Within RPBE//rev-vdW-DF2, the reaction MoO2F2* → MoOF2* + O* on Mo(110) precovered with 23.2 B per nm² (1.12 nm² cell) is found to have an E_TS relative to the gas-phase reactant of -0.09 eV.
Within RPBE//rev-vdW-DF2, the reaction Ru(PhEt)(chd)* → Ru(chd)* + PhEt* on Ru(0001) precovered with 5.0 O per nm² (1.59 nm² cell, PhEt: ethylbenzene, chd: 1,3-cyclohexadiene) (remark: any barrier to entering the layer is left out; DFT didn't follow the whole path; the saddle is mainly another motion than the bond's breaking) is found to have an E_TS relative to the gas-phase reactant of 2.03 eV.